Ga$_3$Sr$_3$N$_5$ (No. 2) | r2SCAN | calculated band gap: 1.9 eV
Ga$_2$BaSiSe$_6$ (No. 1) | HSE06 | calculated band gap: 3.1 eV [measured: Ga2BaSiSe6 (trigonal, R3): band gap 2.88 eV]
In$_3$LaS$_6$ (No. 11) | DD-r2SCANH with spin-orbit coupling | calculated band gap: 2.3 eV
Cu$_3$Er$_2$RbS$_5$ (No. 63) | an optimally tuned hybrid (remark: 4f levels left out) | calculated band gap: 2.9 eV
SnMn$_2$MgO$_6$ (No. 146) | HSE06 | calculated band gap: 1.2 eV
CdMg$_4$Te$_5$ (No. 82) | HSE06 | calculated band gap: 2.9 eV
Ti$_2$Al$_5$NaO$_{12}$ (No. 55) | r2SCAN | calculated band gap: 3.2 eV
α-K$_2$CO$_3$ | HSE06 | calculated band gap: 5.3 eV
Sc$_2$OSe$_2$ (No. 62) | HSE06 | calculated band gap: 2.3 eV
Ba3Si2As4 (C2/c) | HSE06 | calculated band gap: 1.3 eV
Mn$_3$O$_4$ (No. 141) | r2SCANh | calculated band gap: 2.2 eV
defect chalcopyrite Ga$_2$HgTe$_4$ | HSE06 | calculated band gap: 1.5 eV